Computed values

When the gas-phase dissociation NEtMe2⁺ → NMe2 + C2H5⁺ (parent molecule: ethyldimethylamine) is calculated with ωB97M-V//ωB97X-D3(BJ) (remark: not checked against measurements), the dissociation energy at 0 K is 3.65 eV.
We ran r²SCAN on an O atom (bonded to 3 Ga; 2.88 Å from the defect) at interstitial H (charge -1; as H on metal; nearest metals Ga at 1.6 Å, Ga at 1.9 Å, Ga at 2.8 Å, Ga at 2.9 Å and Ga at 2.9 Å) in amorphous-phase Ga2O3 (remark: such values missed their lab check; a learned potential made the glass; usually not the lowest form at this charge) and found that its quadrupole coupling C_Q of ¹⁷O is 5.89 MHz and its field-gradient asymmetry η is 0.53.
We ran ωB97M-V//ωB97X-D3(BJ) on the gas-phase dissociation ScHCl2⁺ (rearranged) → ScHCl + Cl⁺ (remark: not checked against measurements) and found that its dissociation energy at 0 K is 9.03 eV.
We ran harmonic transition-state theory on r2SCAN+rVV10//rev-vdW-DF2 on CH2CH(ads) → CH2C(ads) + H(ads) on Si-terminated RhSi(011) (MnP type, axes b < a < c) (remark: the same calculation in rev-vdW-DF2 missed its lab check on barriers) and found that its log10 of the forward rate constant in s⁻¹ (200 °C) is -0.3, its log10 of the forward rate constant in s⁻¹ (300 °C) is 1.9, its log10 of the forward rate constant in s⁻¹ (400 °C) is 3.5 and its log10 of the backward rate constant in s⁻¹ (300 °C, per site at unit coverages) is 6.5.
We ran r²SCAN on the C self-interstitial (C_i) in 4H-silicon carbide (4H polytype, charge 0, Cs symmetry, local vibrational mode: the 2nd highest of 4, an asymmetric Si-C-Si stretch) (remark: the ground state's spin is unsure) and found that its harmonic wavenumber is 1040 cm-1 and its harmonic wavenumber (¹³C in place of ¹²C at the defect's C) is 1009 cm-1.
We ran r²SCAN on an O atom (bonded to 4 In; 2.89 Å from the defect) at an O vacancy holding one H (charge +1; as H on metal; the missing O was bonded to 1 In and 3 Zn; nearest metals Zn at 1.7 Å, In at 2.2 Å, Zn at 2.4 Å, Zn at 2.5 Å and In at 3.3 Å) in amorphous oxide of In and Zn in the atomic ratio 1:1 (remark: not checked against measurements; a learned potential made the glass; without the cell's charged background, about 0.2 eV higher per unit of positive charge; with the core hole its sign may differ) and found that its initial-state O 1s binding-energy shift (relative to its element's mean in the defect-free film) is -0.17 eV and its initial-state O 1s binding-energy shift (relative to the same atom without the defect) is -0.01 eV.
We ran GGA-PBEsol on N migration by the interstitial mechanism in Al [Fm-3m] (path: the lowest for long-range travel) (remark: a doubtful electronic state; this method missed its lab check) and found that its migration barrier at a hydrostatic volume change of -1.5% is 0.894 eV, its migration barrier at a hydrostatic volume change of +1.5% is 0.904 eV, its migration barrier at -2% biaxial strain in the (111) plane in the most favourable orientation is 0.857 eV, its migration barrier at +2% biaxial strain in the (111) plane in the most favourable orientation is 0.878 eV, its migration barrier at -1% strain under uniaxial stress along [100] in the most favourable orientation is 0.858 eV and its migration barrier at +1% strain under uniaxial stress along [100] in the most favourable orientation is 0.879 eV.
We ran r²SCAN on an In atom (with a share of the trapped electrons; neighbours O at 2.08, 2.13 and 2.18 Å; nearest metal In at 2.98 Å; 1.76 Å from the defect) at an O vacancy (charge 0; the missing O was bonded to 3 In; nearest metals In at 1.8 Å, In at 1.9 Å, In at 2.3 Å, Zn at 3.1 Å and Zn at 3.2 Å) in amorphous oxide of In and Zn in the atomic ratio 1:5 (remark: a learned potential made the glass) and found that its gain of s electrons in the atom's sphere (relative to the same atom without the defect) is 0.10.
We ran r²SCAN on a Zn atom (bonded to 4 O; 3.83 Å from the defect) at an O vacancy holding one H (charge -1; as H on metal; the missing O was bonded to 2 In and 2 Ga; nearest metals Ga at 1.8 Å, Ga at 2.3 Å, In at 2.5 Å, Zn at 3.4 Å and In at 3.5 Å) in amorphous InGaZnO4 quenched at 270 K/ps (remark: not checked against measurements; a learned potential made the glass; the structure isn't a minimum in HSE06; it may ionize in a larger cell; metals trap two of the electrons, and in HSE06 such forms are almost never as stable as charge +1; includes a lasting rearrangement of the glass; without the cell's charged background, about 0.2 eV higher per unit of positive charge; with the core hole its sign may differ) and found that its initial-state Zn 1s binding-energy shift (relative to its element's mean in the defect-free film) is 0.17 eV and its initial-state Zn 1s binding-energy shift (relative to the same atom without the defect) is 0.02 eV.
We ran HISS on chlorine substituting for oxygen in amorphous indium gallium zinc oxide (In:Ga:Zn = 1:2:1) (original O coordination: 1 Zn at 1.99 Å, 2 In at 2.16 and 2.23 Å, 1 Ga at 2.18 Å, electron chemical potential at the CBM, referred to half a molecule each of Cl2 and O2) (remark: a learned potential made the glass; not checked against measurements; one site in one model) and found that its formation energy (charge +1) is 2.30 eV.
When the gas-phase reaction Al(Me-amd)Cl2 → AlCl2 + Me-amd (Me-amd: N,N'-dimethylacetamidinate) is calculated with RPBE//PBE0-D3(BJ) (remark: not checked against measurements), the reaction enthalpy at 298 K is 435.2 kJ/mol.
We ran GGA-PBEsol on wurtzite AlN with 25% Sc on the cation sublattice, the Sc atoms occupying only every other basal plane (Al36Sc12N48 supercell, zero stress, monodomain) and found that its piezoelectric constant e33 is 1.98 C/m², its piezoelectric constant e31 is -0.65 C/m², its piezoelectric constant e15 is -0.32 C/m² and its piezoelectric constant e31,f of a clamped film is -1.66 C/m².
We ran ωB97M-V//ωB97X-D3(BJ) on the gas-phase EI fragmentation pathway CuCl(PF3) + e⁻ → Cu(PF3) + Cl⁺ + 2e⁻ (remark: not checked against measurements) and found that its thermochemical threshold energy at 0 K is 17.98 eV.
When the reaction O-[C3H9Si]* + MoCl5 → O-MoCl4* + [C3H9Si]Cl at a full inhibitor layer of (dimethylamino)trimethylsilane (bound by SiMe3(NMe2) + H* → SiC3H9* + C2H7N; 2.5 per nm²), less one molecule per cell, on OH-terminated disordered RuO2 layer on Ru(0001) at 3.8 OH/nm², modelling native ruthenium oxide (surface cell area 1.57 nm²) is calculated with r2SCAN+rVV10 (remark: not checked against measurements; a surface atom is drawn up, over an unknown barrier; one patch of a glass that a learned potential made; other bonds change too), the reaction energy (from the separated reactants to the separated products) is -1.32 eV.
When an O atom (bonded to 2 In, 1 Ga and 1 Zn; 3.92 Å from the defect) at interstitial H (charge +1; as a hydroxyl; nearest metals In at 2.6 Å, In at 2.6 Å, In at 3.0 Å, Ga at 3.2 Å and In at 3.8 Å) in a-In–Ga–Zn–O with cation ratio In:Ga:Zn = 3:1:1 is calculated with r²SCAN (remark: not checked against measurements; a learned potential made the glass; without the cell's charged background, about 0.2 eV higher per unit of positive charge; with the core hole its sign may differ), the initial-state O 1s binding-energy shift (relative to its element's mean in the defect-free film) is 0.19 eV and the initial-state O 1s binding-energy shift (relative to the same atom without the defect) is 0.02 eV.
When the gas-phase reaction Al(CH2CHCH2)I2 → Al(CH2CHCH2)I + I is calculated with a collision-limit estimate on ωB97M-V//PBE0-D3(BJ) with Lindemann falloff (remark: not checked against measurements), the log10 of an upper bound on the rate constant in s⁻¹ (300 °C, in 100 Pa of N2) is -13.1.
We ran B2GP-PLYP-D3(BJ)//ωB97X-D3(BJ) on the gas-phase dissociative ionization e⁻ + SrCp → Sr + Cp⁺ + 2 e⁻ (remark: not checked against measurements) and found that its thermochemical threshold energy at 0 K is 11.24 eV.
When dissociative electron capture by gaseous SnFBr2 to give SnFBr⁻ and atomic bromine is calculated with B2GP-PLYP-D3(BJ)//ωB97X-D3(BJ) (remark: not checked against measurements), the thermochemical threshold energy at 0 K is -0.16 eV.
We ran ωB97M-V//ωB97X-D3(BJ) on the gas-phase dissociative electron attachment e⁻ + SnH3Cl → SnH3 + Cl⁻ (remark: not checked against measurements) and found that its thermochemical threshold energy at 0 K is 0.37 eV.
We ran PBE0-D3(BJ) on the gas-phase reaction BMe2(OSiH3) → BMe(OSiH3) + Me and found that its B-C distance to the leaving ligand in the reactant is 1.575 Å, its total Wiberg-Mayer bond order to the leaving ligand is 1.00, its relaxed force constant of the bond that breaks is 357 N/m, its Bader charge on the leaving ligand in the reactant is -0.67 e and its electronic dissociation energy to unrelaxed fragments is 481 kJ/mol.
We ran rev-vdW-DF2 on SiBrI2* → SiBrI* + I* on the Si/Ti-terminated C54-TiSi2(131) surface (lattice parameters a < b < c) (remark: this method missed its lab check) and found that its activation barrier from the adsorbed reactant is 0.03 eV.
We ran B2GP-PLYP-D3(BJ)//ωB97X-D3(BJ) on the electron-induced cleavage of a free CHF2OCH3 molecule into neutral CHF2O, the CH3⁺ fragment ion and 2 outgoing electrons (parent molecule: difluoromethyl methyl ether) (remark: this method's mean absolute error is over its lab check's limit) and found that its thermochemical threshold energy at 0 K is 13.62 eV.
When the O self-interstitial (O_i) in α-alumina (in the q = -2 charge state) is calculated with r²SCAN (remark: such values missed their lab check, which had only other elements), the initial-state Al 2p binding-energy shift from the perfect crystal (mean over 2 atoms 1.6 Å from the defect's centre) is -0.53 eV, the initial-state Al 2p binding-energy shift from the perfect crystal (mean over 2 atoms 2.2 Å from the defect's centre) is -0.62 eV, the initial-state Al 2p binding-energy shift from the perfect crystal (mean over 2 atoms 3.0 Å from the defect's centre) is -0.52 eV and the initial-state Al 2p binding-energy shift from the perfect crystal (one atom 4.8 Å from the defect's centre) is -0.92 eV.
When the reaction Ru(CH3)Cp(CO)2(g) + 16 O3(g) → Ru(s) + 6 CO2(g) + 2 CO(g) + 16 O2(g) + 4 H2O(g) is calculated with CCSD(T) with measured sublimation enthalpies, the reaction enthalpy at 298 K is -58.67 eV.
When a surface Hf atom (bonded to 6 O, and to Cl of the adsorbate; 1.6 Å below the adsorbate-free surface's top heavy atom; one of 3 alike) beside reacted Si2Cl6 (split into Cl5Si2 (on Hf and O) and Cl (on Hf)) on hydroxylated monoclinic HfO2(-111) surface (2.3 terminal OH/nm², 2.3 bridging OH/nm²) (coverage 0.76 × 10¹⁴ cm⁻²) is calculated with HSE06 ΔSCF on r2SCAN+rVV10 geometries (remark: its lab check passed, but had no case like this; other products may be lower; less sure for a transition metal in a compound), the core-level Hf 4f7/2 binding-energy shift (relative to the substrate's own line) is 0.23 eV.
We ran RPBE on r2SCAN+rVV10 geometries on single Au atom on free-standing ML 1H-MoTe2 with one empty Te column (remark: not checked against measurements; leaving the opening costs more) and found that its barrier to pass through the sheet from where it lands is 0.73 eV and its barrier to pass through the sheet from its deepest site is 0.54 eV.
When the reaction [CH3][N]1[SiH]2[N]([CH3])[C]12[CH3]* → cyclo[C(CH3)N(CH3)SiHN(CH3)]* on Ir(111) is calculated with rev-vdW-DF2 (remark: not checked against measurements; a pose with a barely broken bond is lower), the reaction energy (each species adsorbed separately) is -0.64 eV.
We ran a collision-limit estimate on ωB97M-V//PBE0-D3(BJ) on the gas-phase reaction HfCl4(OMe2) → HfCl4 + Me2O (remark: not checked against measurements) and found that its log10 of an upper bound on the high-pressure rate constant in s⁻¹ (200 °C) is 9.5, its log10 of an upper bound on the high-pressure rate constant in s⁻¹ (300 °C) is 10.9 and its log10 of an upper bound on the high-pressure rate constant in s⁻¹ (400 °C) is 11.8.
When the gas-phase dissociative electron attachment e⁻ + As(NMe2) → As + NMe2⁻ is calculated with CCSD(T)//ωB97X-D3(BJ) (remark: not checked against measurements; a ground state's spin is unsure), the thermochemical threshold energy at 0 K is 1.59 eV.
We ran GGA-PBEsol on polar Pca2₁ ZrO2 containing Ca on 3.12% of cation sites together with compensating O-site vacancies on 1.56% of O sites (in-plane lattice fixed to the polar phase's (001) plane at +2% biaxial strain, most stable orientation of this phase, one Zr31CaO63 special quasirandom structure) (remark: not checked against measurements) and found that its shortest edge of the pseudocubic cell is 4.994 Å, its middle edge of the pseudocubic cell is 5.156 Å and its longest edge of the pseudocubic cell is 5.364 Å.
When an O atom (bonded to 1 In, 1 Ga and 1 Zn; 3.23 Å from the defect) at interstitial H (charge +1; as a hydroxyl; nearest metals Ga at 2.4 Å, Zn at 2.5 Å, Zn at 2.6 Å, Zn at 3.1 Å and Ga at 3.2 Å) in a-In–Ga–Zn–O with cation ratio In:Ga:Zn = 5:1:3 is calculated with r²SCAN (remark: such values missed their lab check; a learned potential made the glass; includes a lasting rearrangement of the glass), the quadrupole coupling C_Q of ¹⁷O is 5.51 MHz and the field-gradient asymmetry η is 0.10.
We ran r2SCAN + T-matrix on a substitutional F atom (FC) in C (carbon) [Fd-3m] (+2 charge state with 1 unpaired e⁻) (remark: not checked against measurements; leaves out scattering by the defect's spin or reorientation) and found that its resonant phonon-scattering frequency is 8.9 THz.